## BCl3 adsorbed on AlN(10-10), with one OH on each top Al and one H on each top N, coverage 1.08 per nm², intact
r2SCAN+rVV10 results
remark: the surface is metastable, as it has a lower form; a bond of the surface opens
minimum B-O distance between adsorbate B and surface O: 1.37 Å
shortest H···Cl hydrogen-bond distance (surface O-H donor): 1.96 Å
maximum change in B–Cl bond length upon adsorption: 0.182 Å